DFT results

* C7H4BClF3KO (space group P21/c, #14): DFT-r2SCAN r2SCAN gap without SOC 2.99 eV
* cubic ZrP2O7 (space group Pa-3, #205): DFT-r2SCAN r2SCAN gap without SOC 5.31 eV
* Ti2N2BrCl (space group Pmm2, #25): DFT-r2SCAN r2SCAN gap without SOC 0.89 eV
* Hg3GeTe2F6 (space group P-3m1): DFT-r2SCAN r2SCAN gap without SOC 2.82 eV
* POBr3 (space group Pnma, #62): DFT-r2SCAN r2SCAN gap without SOC 3.53 eV
* Na2Ca3Br8 (space group C2/m): DFT-r2SCAN r2SCAN gap without SOC 5.32 eV
* PbSeO3 (space group P21/m, #11): DFT-r2SCAN r2SCAN gap without SOC 3.45 eV [experimental value: band gap = 3.17 eV]
* CaSrRaSeO6 (space group F-43m, #216): DFT-r2SCAN r2SCAN gap without SOC 3.07 eV